Calculated properties

Compound; Symmetry; Case; Functional; Ionization potential [eV]
GeSi5(100) surface; Imm2, No. 44; 5.8 Å film, hydrogen-capped; DFT (LDA); 4.93
YSc2N3; -; (110) film, about 9 Å thick ({100} on the underlying cubic axes); DFT-PBE; 3.18
GaAl4As3Sb2(11-20) surface; R3m, No. 160; 8.4 Å film; DFT (LDA); 5.14
Pb2SnS2Te(11-20) surface; P3m1, No. 156; 8.7 Å film; DFT-PBEsol; 4.32
La3SiI5; P-1; (010) surface, 8.7 Å film; DFT-r2SCAN; 3.97
KHS(010) surface; P2_1/m, No. 11; 12.2 Å film; DFT-HSE06; 5.66
Si2CGe(100) surface; Pmn2_1, No. 31; 10.1 Å film; DFT-PBEsol; 4.90
CaZnO2(11-20) surface; R-3m, No. 166; 8.0 Å film; BLYP+D3; 3.28
ZrSSe; P-3m1, No. 164; 2D form, 2 layers; r2SCAN+rVV10; 6.74
InAlS3(10-10) surface; R-3, No. 148; 5.5 Å film; DFT-PBE; 6.37
LaAlO3(100) surface; I4/mcm, No. 140; 5.4 Å film; DFT (LDA); 5.99
InTaS2Se2(001) surface; P2_1/c, No. 14; 6.3 Å film; DFT-PBEsol; 5.70